Formula, Symmetry, System, Method, DOS near E_F (about ±0.4 eV) [states/eV per atom]
Ni2IrHfGe2, P4mm, -, GGA-PBEsol, 0.741
Zn3CuAgLa, P-6m2, -, r²SCAN+SOC, 0.470
A15 Nb3Si, Pm-3n, -, r²SCAN+SOC, 1.023
Pd2CaGeSi, P4/nmm, "neutral vacancy on the calcium sublattice, 30-atom cell", r²SCAN, 0.466
AlV3Nb2, R-3m, "neutral aluminum-on-niobium antisite, 24-atom cell", r²SCAN+rVV10, 0.966
Bi3La7N2, I4/mmm, "neutral vacancy on the bismuth sublattice (12-fold site), 24-atom cell", HSE, 0.700
Ag3AuPt2, P-3m1, "silver-site cadmium, 1 in 18", r²SCAN, 0.369
AlGa3Ni3Pd, R3, "neutral nickel-on-aluminum antisite, 32-atom cell", r²SCAN+rVV10, 0.472
Zr4RuPd, P4/mmm, "neutral Pd vacancy, 24-atom cell", GGA-PBEsol, 0.877
GaZr2N, R3m, "neutral vacancy on the zirconium sublattice (site 1 of 2), 28-atom cell", AM05, 0.420
Pt2Si3, P63/mmc, "silicon-site rhenium (4-fold site), 1 in 18", GGA-PBEsol, 0.354
Ta3Si2, P4/mbm, "neutral vacancy on the silicon sublattice, 30-atom cell", HISS, 0.331